| compound | space group | system | method | remark | result |
|---|---|---|---|---|---|
| Si2ON2 | Cmc21 | Ce on Si's site | HSE | not checked against measurements | zero-phonon line (ZPL) for hole capture at q = -1 3.41 eV; reorganization energy for hole capture by the q = -1 defect 1.02 eV; mean phonon energy of the q → q + 1 hole-capture transition with q = -1 85 meV; lower bound on the HR factor for hole capture at charge -1 12.1; ΔEb (classical, nonradiative hole capture, q = -1) 1.39 eV; Eem (radiative h⁺ capture, initial charge -1) 2.39 eV |
| hexagonal Ru | P6₃/mmc, No. 194 | Re_Ru at the (101̄1) CTB | PBEsol on r²SCAN geometries | not checked against measurements; the reference site may not be converged | E_seg at the tighter in-plane site of the fault, negative for binding 0.073 eV; E_seg at the most stable site near the fault, negative for binding -0.067 eV |
| the reaction Rh(acac)(cod)* → Rh(acac)* + cod* on Rh(111) | - | acac: acetylacetonate, cod: 1,5-cyclooctadiene | rev-vdW-DF2 | this method puts whole depositions too far uphill | energy change of the surface reaction, each species adsorbed on its own 0.80 eV |
| an isolated pair of neutral Si and W atoms | - | lowest electronic state found, relative to the separate atoms | scalar-relativistic CCSD(T) | not checked against measurements; lacks spin-orbit coupling, which matters here; less sure, as one determinant describes the pair poorly | E_int at R = 1.2 Å 47.86 eV |
| gas-phase dissociation Si(O)MeF⁺ → SiOF⁺ + CH3 | - | - | ωB97M-V//ωB97X-D3(BJ) | not checked against measurements | ΔE of dissociation at 0 K 3.47 eV |
| an O vacancy near the interface of orthorhombic Hf0.5Zr0.5O2(100) on amorphous SiO2 | - | 1.8 Å into the orthorhombic Hf0.5Zr0.5O2 from interface 1, total charge 0, reaction: the O vacancy + H2 → 2 H on its cations | r²SCAN | one path at one site in one model; only H's modes are counted; not checked against measurements | ZPE correction to the forward barrier (H) 0.001 eV; zero-point correction to the forward migration or reaction barrier for ²H 0.001 eV; ΔE_ZPE,rev (H) -0.021 eV; ZPE correction to the reverse activation energy (D) -0.015 eV; zero-point energy correction to the reaction energy, with hydrogen 0.022 eV; ΔZPE of reaction for D 0.016 eV |
| tetragonal TaTiN₂ | I4₁/amd, No. 141 | ruthenium diffusing by the vacancy mechanism, ordered-alloy cell, substitutional defect at N as a complex with a N monovacancy | optB86b-vdW on r²SCAN geometries | the same calculation in r2SCAN missed its lab check; diffusion in real samples may be far faster | Q with thermal equilibrium vacancies (relative to N₂) 3.99 eV |
| the gas-phase reaction [GaMe2(vinyl)]2 → 2 GaMe2(vinyl) | - | - | a collision-limit estimate on CCSD(T)//PBE0-D3(BJ) | not checked against measurements | log₁₀ of the upper-bound high-pressure-limit rate coefficient in s⁻¹ at 200 °C 12.9 |
| Al₂O₃-covered, arsenic-terminated In₀.₅Ga₀.₅As(001) | - | O on As's site with added H (charge +2; 3.0 Å into the In0.5Ga0.5As from the interface; nearest its centre are H at 0.5 Å, O at 0.5 Å and Ga at 2.1 Å) in a stack | PBEsol on HSE06 geometries | atoms' shifts narrowly missed their lab check; one small model of the interface; the alloy is an ordered stand-in | defect-induced initial-state In 3d core-level shift for one atom 3.9 Å from the defect center 0.35 eV; defect-induced As 3d core-level binding energy shift (initial-state approximation, mean of 3 atoms at 4.0 Å from the defect centre) 0.31 eV; defect-induced initial-state Ga 2p core-level shift for one atom 4.1 Å from the defect center 0.31 eV; defect-induced initial-state In 3d core-level shift for one atom 4.2 Å from the defect center 0.72 eV; defect-induced initial-state O 1s core-level shift for one atom 4.2 Å from the defect center 0.28 eV; defect-induced initial-state Al 2p core-level shift for one atom 4.4 Å from the defect center 0.24 eV |
| heavily thallium-doped germanium (Fd-3m, 3.12% of sites substituted, 1.4×10²¹ cm⁻³) | - | periodic charge-neutral doping, pristine r2SCAN lattice constants, SOC not included, using the L-valley conduction band edge | LAK on r²SCAN geometries | the same calculation in HSE06 missed its lab check | optical bandgap increase with EF lowered rigidly in the undoped host bands to give the same hole count 0.877 eV; hole optical mass from rigid-band filling of the pure host to the same carrier concentration 0.327 m_0; unscreened free-carrier plasma energy from rigid emptying of the undoped host's valence bands to the same hole concentration 2.40 eV |
| hydroxylated monoclinic ZrO₂ (1̄11) facet with 4.5 μ-OH groups per nm² | - | surface O atom (bonded to 2 Zr, and to Si of the adsorbate; 0.3 Å below the adsorbate-free surface's top heavy atom) beside the adsorbed product of the step O-H* + SiH2(NEt2)2 → O-SiH2(NEt2)* + HNEt2, adsorbate coverage of 0.75 per nm² | PBEsol ΔSCF on r²SCAN+rVV10 geometries | its lab check passed, but had no case like this; the product may have lower forms | BE(O 1s) relative to E_vac of the surface prior to adsorption (single-line experimental calibration) 535.70 eV; O 1s binding energy shift relative to the substrate peak 0.87 eV |
| amorphous InGaZnO4 | - | O atom (bonded to 1 In, 1 Ga and 1 Zn; 2.71 Å from the defect) at an O vacancy holding one H (charge +1; as H on metal; the missing O was bonded to 1 Ga and 2 Zn; nearest metals Ga at 1.7 Å, Zn at 2.2 Å, Zn at 2.3 Å, Ga at 3.2 Å and Ga at 3.4 Å) | r²SCAN | such values missed their lab check; a learned potential made the glass | electric quadrupole coupling constant C_Q of the O-17 nucleus 2.29 MHz; quadrupole asymmetry parameter η 0.66 |
| Br adsorbed on clean Al(110), coverage 8.9 nm⁻² | - | surface unit cell of 0.90 nm² | rev-vdW-DF2//r²SCAN+rVV10 | a rebuilt layer, which a real surface needn't reach; r2SCAN+rVV10 missed its lab check on level shifts | E_vac − EF 5.58 eV; ΔΦ relative to the unmodified surface 1.32 eV |
| reaction AlCl* → Al* + Cl* on the Al/Rh-terminated RhAl(110) surface | - | - | optB88-vdW//rev-vdW-DF2 | the same calculation in rev-vdW-DF2 missed its lab check | activation energy from the adsorbed reactant 0.96 eV; apparent activation barrier, referenced to the gas-phase reactant -2.00 eV |
| OH-terminated α-cristobalite SiO₂(101) bearing 4.9 single Si–OH groups per square nanometer | - | C atom (in a molecule with no bond to the surface; bonded to 2 H, N and C) of intact adsorbed BuNH2, adsorbate coverage of 0.61 per nm² | HSE06 ΔSCF on r²SCAN+rVV10 geometries | not checked against measurements | core-level C 1s binding-energy shift (relative to C bonded to 2 H, N and C in gaseous BuNH2) 0.06 eV |
| gas-phase ligand exchange between IrCl₃ and Zn(C₂H₅)₂ to form Ir(C₂H₅)Cl₂ and Zn(C₂H₅)Cl | - | - | transition-state theory with Eckart tunneling on PBE0-D3(BJ)//ωB97X-D3(BJ) | not checked against measurements; overstated, as the saddle lies below the reactants; strong spin-orbit coupling is left out | log10 of the bimolecular rate constant in cm³/(molecule·s) at 100 °C (high-pressure limit) -9.6; log10 of the bimolecular rate constant in cm³/(molecule·s) at 200 °C (high-pressure limit) -9.7; log10 of the bimolecular rate constant in cm³/(molecule·s) at 300 °C (high-pressure limit) -10.2; log10 of the bimolecular rate constant in cm³/(molecule·s) at 400 °C (high-pressure limit) -10.9 |
| SiBr₂Cl(ads) → SiBr₂(ads) + Cl(ads) on Si-terminated C54-phase TiSi₂(111) | - | - | r²SCAN+rVV10//rev-vdW-DF2 | not checked against measurements | energy change of the surface reaction, each species adsorbed on its own 0.06 eV |
| gas-phase reaction Ru(C2H5)Cp(CO) + HOSiH2OSiH2OH → RuH(OSiH2OSiH2OH)(C2H5)Cp(CO) | - | second reactant: a molecular model of a pair of neighbouring silanols; surface modeled: silica | ωB97X-D3(BJ) | a species has a lower, rearranged form | ΔS of reaction at 1 bar and 298 K -212.2 J/(mol K); ΣZPE(products) − ΣZPE(reactants) 7.4 kJ mol⁻¹ |
| reactant complex of the gas-phase reaction Si(CH3)3(NHSi(CH3)3) + Si(OH)(OSiH3)3 → Si(OH)(CH3)3 + Si(CH3)3(NHSi(OSiH3)3) | - | singlet; second reactant: a molecular model of a lone silanol; surface modeled: silica | ωB97X-D3(BJ) | - | scissile Si–N bond distance 1.75 Å; Mayer bond index of the Si-N bond that the reaction cleaves 0.97; scissile Si–O bond distance 1.62 Å; Mayer bond index of the Si-O bond that the reaction cleaves 1.31; Si-O bond distance (bond that forms during the reaction) 3.57 Å; Si-O MBO (bond formed on reaction) 0.00 |
| bare W(110) vs. a-SiO₂ (4.1 OH/nm²) | - | initial uptake of MoOCl4 after the inhibitor acetylacetone (enol) (100 Pa; a layer with a one-molecule gap in each cell wherever it stays), precursor partial pressure 10 Pa | transition-state theory on rev-vdW-DF2//r²SCAN+rVV10 (no better than guessing on published processes) | this method missed its lab check on sticking probabilities; first steps on ideal surfaces, not a film's selectivity; one patch of a glass that a learned potential made; the slab has a lower form; this approach missed its lab check on selectivity; uptake on W(110) may be too high | log10[uptake rate on W(110) / uptake rate on SiO₂] at 250 °C 2.3; log10[uptake rate on W(110) / uptake rate on SiO₂] at 400 °C 2.9; log10[uptake rate on W(110) / uptake rate on SiO₂] at 550 °C 3.2 |
| clean Cu(111) surface | - | MoCl5 adsorbed on a full inhibitor layer of 3-hexyne (bound by hexyne → C6H9* + ½ H2; 2.7 per nm²), 1.48 nm² periodic slab, gas held at 10 Pa | transition-state theory on r²SCAN+rVV10 | not checked against measurements; with estimated vibrations | log10 of the equilibrium fractional coverage of the molecular (non-dissociated) precursor state at 400 °C, ignoring its reactions 0.0 |
| S substituting for Ru at the Σ3 (111)[11̄0] symmetric tilt grain boundary in RuAl with the CsCl structure | - | 1 solute atom per 0.62 nm² | r²SCAN | not checked against measurements | ΔE_seg for the lowest-energy segregation site, bulk RuAl substitutional reference (negative = attractive) -1.33 eV |
| one Fe atom on free-standing monolayer 1H-WSe2 with a vacancy of one W and three of its Se neighbours (cut from the upper face) | - | - | rev-vdW-DF2 on r²SCAN+rVV10 geometries | the same calculation in r2SCAN+rVV10 missed its lab check; the top is a crossing of two electronic states | transition-state energy relative to the isolated atom, for passage through the sheet -5.07 eV; relative energy of the pass-through transition state (zero: adatom on pristine sheet) -3.53 eV |
| interstitial hydrogen near the interface between amorphous SiO₂ and the underlying amorphous InGaZnO₄ | - | within amorphous InGaZnO₄, 1.9 Å off interface 2, attached to 1 O in charge state q = +1, to 1 O in charge state q = -1 | TASK | one site in one model; a metastable level in HSE06; the H stays a proton, with its electrons on the stack's own atoms; the same calculation in HSE06 missed its lab check | thermodynamic charge-state transition energy (0/-1) measured from the valence band top of amorphous InGaZnO₄ 1.45 eV |
| the gas-phase dissociative electron attachment e⁻ + Nb(NtBu)Cl2 → Nb(NtBu)Cl + Cl⁻ | - | - | B2GP-PLYP-D3(BJ)//ωB97X-D3(BJ) | not checked against measurements | thermodynamic energy threshold E_thr at 0 K 1.52 eV |
| zinc-blende Si₀.₅Ge₀.₅ | F4̄3m, No. 216 | Pᵢ migration, an ordered alloy, path: the lowest for long-range travel, charge -1 | r²SCAN | not checked against measurements | diffusion barrier 0.66 eV |
| the aqueous cleavage of the In-O bond of In(OH)2(H2O)-OZn(OH)(H2O)2 (a cluster model of an oxide of In, Ga, Zn or Sn, such as IGZO or ITO) by H2O2 (keeping its O-O bond) | - | 3 further explicit waters, etchant at 1 mol/L, a path on which the metal first binds the new group | PBE0-D3(BJ)/SMD//B3LYP-D4 | this method missed its lab check; includes the metal's uptake of water; the metal may hold too few waters; forms with a further bridge, which can be much lower, were left out | Gibbs free energy of the reactant complex relative to the separated reactants at 25 °C -8.4 kJ mol⁻¹; ΔG‡(TS1) vs. separated reactants (In–O formation, 25 °C) 7.1 kJ mol⁻¹; Gibbs free energy of the first intermediate (bond intact, new non-water ligand on the metal) relative to the separated reactants at 25 °C 0.5 kJ mol⁻¹; Gibbs free energy of the second transition state (H transfer) relative to the separated reactants at 25 °C -0.8 kJ mol⁻¹; relative Gibbs energy ΔG of INT2 (bond uncleaved, incoming non-water group bound to the metal, 25 °C, separated reactants as zero) -7.3 kJ mol⁻¹; relative Gibbs energy of the third transition state (hydrogen transfer, 25 °C, separated reactants = 0) 13.8 kJ mol⁻¹ |
| Σ9(111)/(1̄1̄5)[11̄0] asymmetric tilt grain boundary of fcc gold | - | - | GGA-PBEsol | not checked against measurements; the work of separation may be too high; may depend on the cell's size | work of separation, W_sep 1.83 J m-2 |
| amorphous TiO₂ with 4.1 OH per 100 Å² of surface | - | tetrakis(dimethylamido)hafnium adsorbed on a full inhibitor layer of pyridine (bound by pyridine + H* → C5H6N*; 1.4 per nm²), less one molecule per cell,, 1.46 nm² surface unit cell | transition-state theory on optB88-vdW//r²SCAN+rVV10 | not checked against measurements; one patch of a glass that a learned potential made; with estimated vibrations | Arrhenius activation energy Ea,des for desorption of the intact molecule, T = 250 °C 2.18 eV; decadic logarithm of the molecular desorption rate constant in s⁻¹ at 150 °C -3.0; decadic logarithm of the molecular desorption rate constant in s⁻¹ at 250 °C 2.0; decadic logarithm of the molecular desorption rate constant in s⁻¹ at 350 °C 5.3 |
| dissociation of adsorbed RhCl₂ into adsorbed RhCl and an adsorbed Cl atom on Si-terminated MnP-type RhSi(011) (axes b < a < c) | - | - | RPBE//rev-vdW-DF2 | no saddle was found on the path; the top lies below the separated reactants or products | energy of the highest point on the proposed path relative to the adsorbed reactant -0.29 eV |
| gas-phase ion-pair formation e⁻ + InMe(OiPr) → In(OiPr)⁺ + CH3⁻ + e⁻ | - | - | PBE0-D3(BJ)//ωB97X-D3(BJ) | not checked against measurements | thermodynamic energy threshold E_thr at 0 K 8.81 eV |
| gas-phase reaction SeH(CF3) → Se + CHF3 | - | - | transition-state theory on r²SCAN-D4//ωB97M-V | not checked against measurements; the products need a change of spin | common logarithm of the unimolecular rate coefficient in the high-pressure limit (s⁻¹), 200 °C -15.5; common logarithm of the unimolecular rate coefficient in the high-pressure limit (s⁻¹), 300 °C -10.6; common logarithm of the unimolecular rate coefficient in the high-pressure limit (s⁻¹), 400 °C -7.1 |